ordered Ba0.5Ca0.5 [Cmmm, No. 65] was studied in WC (remark: without LO-TO splitting), where its highest-frequency Γ mode without LO–TO splitting equals 132 1/cm.